Computed values

| Crystal | System | Functional | Remark | Result |
|---|---|---|---|---|
| GaN(101̄0) fully covered with Ga-NH₂ and N-H groups (one NH₂ per top Ga, one H per top N) | C atom (in C5H7O2, which has no bond to the surface; bonded to H and 2 C) of reacted acetylacetone (enol) (split into C5H7O2 (with no bond to the surface) and H (on N)), adsorption density 1.01 nm⁻² | r²SCAN+rVV10 | other products may be lower | d_C-H 1.08 Å; shortest C–C bond 1.40 Å; maximum bond distance r_max(C–C) 1.42 Å; z − z(top heavy atom of the adsorbate-free surface) 2.5 Å |
| hydroxylated α-Al₂O₃(0001) (15.3 bridging OH/nm²) | C atom (in a molecule with no bond to the surface; bonded to 2 H and 2 C; one of 2 alike) of intact adsorbed trimethyl(pyrrolidino)silane, adsorption density 0.73 nm⁻² | r²SCAN+rVV10 | - | d_C-H 1.09 Å; shortest C–C bond 1.52 Å; maximum bond distance r_max(C–C) 1.53 Å; z − z(top heavy atom of the adsorbate-free surface) 3.1 Å |
| adsorbate-free (100) surface of Si₀.₅Ge₀.₅ with p(2×2)-ordered tilted dimers | C atom (bonded to H, 2 C and Ru; one of 8 alike) of intact adsorbed RuCp2, adsorption density 0.82 nm⁻² | r²SCAN+rVV10 | one random arrangement of the alloy; partly dissociated, with a bond stretched by over 18% | d_C-H 1.08 Å; shortest C–C bond 1.42 Å; maximum bond distance r_max(C–C) 1.43 Å; d_C-Ru 2.25 Å; z − z(top heavy atom of the adsorbate-free surface) 2.6 Å |
| β-Si₃N₄(0001) termination carrying 6.0 OH + 6.0 NH per nm² | C atom (in C16H40N4Ta, which has no bond to the surface; bonded to 3 H and C; one of 9 alike) of reacted Ta(NtBu)(NEt2)3 (turned into C16H40N4Ta (with H from the slab, with no bond to the surface)), adsorption density 0.67 nm⁻² | r²SCAN+rVV10 | the surface is metastable, as it has a lower form; other products may be lower | d_C-H 1.09 Å; d_C-C 1.53 Å; z − z(top heavy atom of the adsorbate-free surface) 7.1 Å |
| surface-hydroxylated m-ZrO₂(1̄11) (4.5 OH_br/nm²) | C atom (in C3H9NOZr; bonded to 2 H, N and C) of the adsorbed product of the step (O)2Zr(NEtMe)2* + H2O → (O)2Zr(NEtMe)(OH)* + HNEtMe (earlier: Zr(NEtMe)4 binds at O-H and loses NEtMe as HNEtMe, then the grafted group loses NEtMe as HNEtMe to another O-H), adsorption density 0.75 nm⁻² | r²SCAN+rVV10 | the product may have lower forms | d_C-H 1.10 Å; d_C-N 1.45 Å; d_C-C 1.52 Å; z − z(top heavy atom of the adsorbate-free surface) 3.5 Å |
| 2×1-reconstructed Ge(100) slab with both atoms of every dimer singly H-terminated | C atom (in C4H10AlO; bonded to H, O and 2 C) of the adsorbed product of the step Ge-H* + AlMe2(OiPr) → Ge-AlMe(OiPr)* + CH4, adsorption density 0.78 nm⁻² | r²SCAN+rVV10 | the product may have lower forms | d_C-H 1.10 Å; d_C-O 1.42 Å; d_C-C 1.52 Å; z − z(top heavy atom of the adsorbate-free surface) 3.5 Å |
| clean β-Ga₂O₃(010) slab | C atom (bonded to 3 H and O) of intact adsorbed MeOH, adsorption density 0.73 nm⁻² | r²SCAN+rVV10 | the surface is metastable, as it has a lower form | d_C-H 1.09 Å; d_C-O 1.44 Å; z − z(top heavy atom of the adsorbate-free surface) 2.5 Å |
| am-HfO₂ with a surface OH concentration of 6.7 per nm² | C atom (bonded to 3 H and C; one of 2 alike) of intact adsorbed SiH3(NEt2), adsorption density 0.84 nm⁻² | r²SCAN+rVV10 | one small patch, and a learned potential made the glass | d_C-H 1.09 Å; d_C-C 1.52 Å; z − z(top heavy atom of the adsorbate-free surface) -0.6 Å |
| bare diamond(100), with symmetric dimers (2×1) | C atom (in C2H6ClSi; bonded to 3 H and Si; one of 2 alike) of reacted SiMe3Cl (split into C2H6ClSi (on C) and CH3 (on C)), coverage 0.99 per nm² | r²SCAN+rVV10 | other products may be lower | d_C-H 1.09 Å; d_C-Si 1.86 Å; z − z(top heavy atom of the adsorbate-free surface) 2.5 Å |
| amorphous SiO2 with 2.1 OSiMe3 and 2.1 OH per nm² | surface C atom (bonded to 3 H, and to O of the adsorbate; 1.0 Å below the adsorbate-free surface's top heavy atom) beside reacted O2 (turned into CH3O2 (with CH3 from the slab, on Si)), coverage 0.69 per nm² | r²SCAN+rVV10 | one small patch, and a learned potential made the glass; the surface is metastable, as it has a lower form; other products may be lower | d_C-H 1.09 Å; length of the C-O bond to the adsorbed species 1.41 Å |
| bare (001) surface of C54-TiSi₂ | C atom (in C5H5; bonded to H and 2 C, and to Ti of the surface; one of 5 alike) of reacted TiCp(NMe2)3 (split into C6H18N3Ti (on Si and Ti) and C5H5 (on Ti)), adsorption density 0.64 nm⁻² | r²SCAN+rVV10 | the thin slab distorts; the surface is metastable, as it has a lower form; other products may be lower | d_C-H 1.08 Å; shortest C–C bond 1.41 Å; maximum bond distance r_max(C–C) 1.42 Å; length of the C-Ti bond to the substrate 2.42 Å; z − z(top heavy atom of the adsorbate-free surface) 2.5 Å |
| Mo(110), with half a layer of O in threefold hollows (2×1) | C atom (in C4H10O3P; bonded to 3 H and C) of reacted BuPO3H2 (split into C4H10O3P (on Mo) and H (on O)), coverage 0.55 per nm² | r²SCAN+rVV10 | other products may be lower | d_C-H 1.09 Å; d_C-C 1.52 Å; z − z(top heavy atom of the adsorbate-free surface) 4.1 Å |
| bare anatase TiO2(101) | C atom (in C9H21O3Ti; bonded to 3 H and C; one of 6 alike) of the adsorbed product of the step Ti(OiPr)4 → Ti(OiPr)3* + OiPr*, coverage 0.86 per nm² | r²SCAN+rVV10 | the product may have lower forms | d_C-H 1.09 Å; d_C-C 1.51 Å; z − z(top heavy atom of the adsorbate-free surface) 3.1 Å |
| bare GaAs(110) surface | C atom (bonded to H, 2 C and Pt) of intact adsorbed Pt(MeCp)Me3, adsorption density 0.74 nm⁻² | r²SCAN+rVV10 | partly dissociated, with a bond stretched by over 18% | d_C-H 1.08 Å; shortest C–C bond 1.41 Å; maximum bond distance r_max(C–C) 1.48 Å; d_C-Pt 2.29 Å; z − z(top heavy atom of the adsorbate-free surface) 1.5 Å |
| bare Ti(0001) surface | C atom (in C2H5S; bonded to 3 H and C) of reacted EtSH (split into C2H5S (on Ti) and H (on Ti)), adsorption density 0.84 nm⁻² | r²SCAN+rVV10 | other products may be lower | d_C-H 1.09 Å; d_C-C 1.51 Å; z − z(top heavy atom of the adsorbate-free surface) 4.0 Å |
| Ir(111) with one fcc-bound O atom per four top-layer Ir atoms (2×2 periodicity) | C atom (bonded to 2 H and O, and to Ir of the surface) of intact adsorbed HCHO, adsorption density 0.98 nm⁻² | r²SCAN+rVV10 | at best metastable, as a reacted form is lower | d_C-H 1.09 Å; d_C-O 1.42 Å; length of the C-Ir bond to the substrate 2.08 Å; z − z(top heavy atom of the adsorbate-free surface) 0.8 Å |